{"formula": "BSi2P", "sg": "I-42d, #122", "xc": "WC", "average volume per atom [Å³/atom]": 15.1}
{"formula": "Cs2BrClF4", "sg": "P2/m", "xc": "DFT (r2SCAN)", "average high-frequency dielectric constant": 2.225, "long-wavelength index of refraction (isotropic average)": 1.492}
{"formula": "Cd4SSe3", "sg": "Pmn21", "case": "at 1.5 GPa", "xc": "hybrid DFT (HSE06)", "calculated lowest direct bandgap [eV]": 1.750}
{"formula": "HgSnSTe", "sg": "C2/m, #12", "xc": "DFT (r2SCAN)", "remark": "without LO-TO splitting", "ω_max(Γ) [1/cm]": 165}
{"formula": "NbCoMo4", "sg": "Cmm2", "case": "on the lattice of NbWMo4", "xc": "vdW-DF-cx", "DOS near E_F (about ±0.2 eV) [states/eV per atom]": 1.045, "spin polarization near E_F [%]": -27.31, "maximum site-projected spin moment [μ_B]": 1.171}
{"formula": "ordered PbS0.25Se0.5Te0.25", "sg": "P2/m, #10", "case": "biaxially strained by +1.6% in the (001) plane, cell otherwise fixed", "xc": "DFT (PBEsol)", "elastic strain energy [meV/atom]": 4.957, "⟨σ_∥⟩ (tension positive) [GPa]": 1.690}
{"formula": "Hf3WO8", "sg": "Immm, #71", "case": "fixed Ir3WO8 cell", "xc": "hybrid DFT (HSE06)", "remark": "doubtful", "calculated energy band gap [eV]": 0.57}
{"formula": "Bi2ScO4F", "sg": "C2/m", "xc": "DFT (PBEsol)", "average volume per atom [Å³/atom]": 13.4}